cubic In2O3, substitutional tellurium impurity at the oxygen site (TeO), spin-polarized, total moment 1 μB at charge state +1 and 0 μB at charge state 0; DFT-r2SCAN (remark: one charge is never the lowest (negative U); such energies were too low in their lab check); vertical absorption energy for exciting an electron from the defect at charge 0 to the conduction band: 1.07 eV
quartz-type GeO2, pair made of a substitutional fluorine impurity at the oxygen site and a substitutional silicon impurity at the germanium site (FO–SiGe), charge +1, C1 symmetry, local vibrational mode: the 5th highest of 9, in a phonon gap; DFT-r2SCAN; fractional contribution of the defect's silicon atom to the kinetic energy of the mode: 0.32; fractional contribution to the mode's kinetic energy from the larger contributor of 2 oxygen atoms 1.62 Å from the defect's silicon: 0.24; fractional contribution to the mode's kinetic energy from the smaller contributor of 2 oxygen atoms 1.62 Å from the defect's silicon: 0.19; modal KE fraction (nearby Ge, higher value of 2): 0.09; mode kinetic energy fraction on the smaller contributor of 2 nearby Ge atoms: 0.06; angle between the c axis and the displacement of the defect Si atom: 58 deg
a-InGaZnO4 (cooling rate 270 K/ps), O atom (of a hydroxyl; neighbours Ga at 2.06 Å (which has 5 O), Zn at 2.14 Å (5 O), In at 2.17 Å (6 O); H at 0.964 Å; 0.96 Å from the defect) at interstitial H (charge +1; as a hydroxyl; nearest metals Ga at 2.3 Å, In at 2.5 Å, Ga at 2.5 Å, Zn at 2.6 Å and Ga at 2.7 Å); r²SCAN with half a core hole (remark: such values missed their lab check; a learned potential made the glass); E_onset(with defect) − E_onset(without defect) for the same atom's O K-edge absorption: 2.34 eV; shift of the intensity-weighted mean energy of the O K-edge absorption vs. the same atom with the defect absent: 1.63 eV
O_i in a-Ga-Zn-O (Ga:Zn = 1:2), averaged over sites, Fermi level at EC, chemical potential from ½O2; DFT-r2SCAN (remark: a learned potential made the glass; not checked against measurements, and a related check on crystals missed); E_form, charge state 0: 0.63 eV; E_form, charge state -2: -1.60 eV
α-Al2O3 (space group R-3c), C on Al's site next to Mg on Al's site, charge +3, spin 3/2, about C1 symmetry, nucleus: O with 3 Al at 1.86 to 2.00 Å, 2.77 Å from the atom with the most spin; r²SCAN on HSE06 geometries (remark: the ground state is unsure); ¹⁷O CQ: -9.32 MHz; N↑ − N↓ in the atom's Voronoi cell: 0.642 electrons
chlorinated rutile TiO2(110), with 2.6 terminal Cl and 2.6 bridging Cl per nm², surface Ti atom (bonded to 5 O, and to Br of the adsorbate; 2.4 Å below the adsorbate-free surface's top heavy atom) beside reacted HBr (split into Br (on Ti) and H (on O)), θ = 0.87 nm⁻²; PBEsol ΔSCF on r²SCAN+rVV10 geometries (remark: its lab check passed, but had no case like this; its calibration, in a metal, may not carry over; other products may be lower; less sure, as electrons probably drifted into a level that the hole pulls down; less sure for a transition metal in a compound); Ti 2p3/2 core-level binding energy (CLBE, from the surface's pre-adsorption vacuum level, aligned to one measured peak): 463.68 eV
AlN(0001) with NH3 adsorbed on a quarter of the first-layer Al atoms and NH2 on all the others, reacted ClF3 (split into ClF2 (with no bond to the surface) and F (on H)), θ = 1.00 nm⁻²; r²SCAN on r²SCAN+rVV10 geometries (remark: the slab has an unscreened polarization field; other products may be lower); vacuum level (VL) shift due to the adsorbate, referenced to the adsorbate-free surface: 2.33 eV
hexagonal GaN, tungsten in an interstitial position (W_i), charge +1, spin 1/2, about Cs symmetry, nucleus: Ga with 4 N at 1.89 to 1.98 Å and 1 W at 2.71 Å, 2.71 Å from the atom with the most spin; DFT-HSE06 (remark: the isotropic part lacks core polarization); ⁶⁹Ga principal hyperfine coupling constant (smallest in magnitude): -13.3 MHz; gallium-69 hyperfine parameter along the principal axis of second-strongest coupling: -18.5 MHz; gallium-69 hyperfine parameter along the principal axis of strongest coupling: -22.2 MHz